Simulation summary

With PBEsol, we obtain for Ru3ZnSiGe (I4/mmm) (remark: doubtful: the cell and its end members may not have kept one structure) a ΔH_mix relative to Ru3ZnSi2 (P4/mmm) and Ru3ZnGe2 (P4/mmm) of 12.79 meV/atom.